According to DFT (LDA), Ti₂BC [Amm2, orthorhombic] (remark: doubtful: the cell and its end members may not have kept one structure) has an alloy formation enthalpy from the Cmcm parent compounds TiB and TiC of 104.2 meV per atom.